With LDA on rescaled PBEsol geometries, we obtain for the [01-1]-oriented step edge, as found on vicinal surfaces inclined toward (111), on the (211) face of molybdenum (space group Im-3m) (1 ML high, unreconstructed) (remark: not checked against measurements; not converged with the slab's thickness or the k-mesh; not resolved from the numerical error) a step-step interaction coefficient A (energy per unit length A/w², terrace width w) of -391 meV Å.